Q: What does r2SCAN+rVV10 give for Bi2Te3 (space group P-3m1)?
A: The enthalpy of formation is -0.26 eV atom⁻¹.
Measurements on Bi2Te3 (R-3m) find a formation enthalpy of -0.16 eV/atom (298 K).